Q: What does r2SCAN give for Al₃SiCP₂N [Pm] (ordered Pm structure with 46% unlike-atom pairs)?
A: The E_rel (reference: Pm ordering, 62% unlike pairs) is 105.0 meV atom⁻¹.